DFT results

We ran r2SCAN on r2SCAN+rVV10 geometries on a surface C atom (bonded to 3 H, and to C of the adsorbate; 1.6 Å below the adsorbate-free surface's top heavy atom) beside reacted MeCHO (turned into C3H7O (with CH3 from the slab, on Si)) on amorphous SiO2 surface with Si-CH3 species at an areal density of 4.1 nm⁻² (θ = 0.69 nm⁻²) (remark: one small patch, and a learned potential made the glass; other products may be lower) and found that its Bader charge of C (ground state) is 0.08 e and its Bader charge of C (with the core hole, counting its charge) is -1.10 e.

When a C atom (in C14H17Ru; bonded to 3 C and Ru; one of 2 alike) of the adsorbed product of the step Ru(EtCp)2 → C14H17Ru* + H* (Ru(EtCp)2 dissociates at a C-H bond of an ethyl's CH3) on O-precovered Ru(0001) (0.25 ML, hcp sites, 2×2) (θ = 0.99 nm⁻²) is calculated with r2SCAN on r2SCAN+rVV10 geometries (remark: the product may have lower forms; the hole is probably overscreened in this small cell), the Bader charge of C (with the core hole, counting its charge) is -1.19 e and the adsorbate's gain of Bader electrons with the core hole (which overstates the charge transfer) is 0.53.